Calculated properties

At the r²SCAN level, tetragonal YAuGa6 (P4/mmm, No. 123) shows a shear modulus of 16 GPa and an E-modulus of 46 GPa.
According to r2SCAN+U, hexagonal MoO3 (P6_3/mcm, No. 193) has a shear modulus of 57 GPa and an E-modulus of 145 GPa.
At the r²SCAN level, orthorhombic BeB2CN4 (Pmn2_1, No. 31) shows a shear modulus of 354 GPa and an E-modulus of 800 GPa.
At the r2SCAN+rVV10 level, As2S3 (Pmn21) shows a shear modulus of 8 GPa and an E-modulus of 20 GPa. Experiment gives As2S3 (amorphous) a shear modulus of 6 GPa. Experiment gives As2S3 (amorphous, glass) a Young's modulus of 16 GPa.
At the r²SCAN level, trigonal HfAl4C4 (P-3m1, No. 164) shows a shear modulus of 142 GPa and an E-modulus of 340 GPa.
According to r2SCAN+U+rVV10, monoclinic IrV3O9 (C2/c, No. 15) has a shear modulus of 25 GPa and an E-modulus of 64 GPa.
At the GGA-PBEsol level, Li6Pd2H7 (Fm-3m) shows a shear modulus of 32 GPa and an E-modulus of 82 GPa.
At the r²SCAN level, triclinic BaLa7Y7HfO24 (P1, No. 1) shows a shear modulus of 66 GPa and an E-modulus of 172 GPa.